compound, space group, case, functional, remark, result
Sc2MnS4, Fd-3m, "neutral S vacancy, 28-atom cell, from the pure elements", r²SCAN+rVV10, not the ground state, formation energy 5.19 eV
Cs2CuNiAs2, P1, -, PBEsol+DMFT, -, largest lasting moment of a d shell in the paramagnet 0.279 μB; largest instantaneous moment of a d shell 1.030 μB; mass enhancement of the quasiparticles 1.372